First-principles data

chemisorbed O on 1 ML Pt/Ru(0001) after dosing 3 L of O2 at 400 K | the mean of r2SCAN and BEEF-vdW | differential E_ads(O) at final coverage: -0.37 eV | average adsorption energy per O atom: -0.31 eV
O/Ir(111) after exposure to 30 L of O2 at 200 K | BEEF-vdW (VASP) | differential E_ads(O) at final coverage: -1.14 eV | average adsorption energy per O atom: -1.29 eV
oxygen on Ni(111), after 106 L of O2 at 400 K | r2SCAN (VASP) | differential E_ads(O) at final coverage: -1.40 eV | average adsorption energy per O atom: -2.18 eV
chemisorbed O on 1 ML Ru/Re(0001) after dosing 1.37 L of O2 at 350 K | BEEF-vdW (VASP) | differential E_ads(O) at final coverage: -2.08 eV | average adsorption energy per O atom: -2.56 eV
chemisorbed O on 1 ML Mo/W(110) after dosing 56 L of O2 at 300 K | r2SCAN (VASP, runs: 64) | differential E_ads(O) at final coverage: -3.81 eV | average adsorption energy per O atom: -4.14 eV
O/Zr(0001) after exposure to 30 L of O2 at 400 K | r2SCAN (VASP) | differential E_ads(O) at final coverage: -6.12 eV | average adsorption energy per O atom: -6.22 eV
oxygen on Ru(0001), after 30 L of O2 at 200 K | the mean of r2SCAN and BEEF-vdW | differential E_ads(O) at final coverage: -1.43 eV | average adsorption energy per O atom: -2.30 eV
O/Rh(111) after exposure to 10 L of O2 at 450 K | BEEF-vdW (VASP) | differential E_ads(O) at final coverage: -1.22 eV | average adsorption energy per O atom: -1.62 eV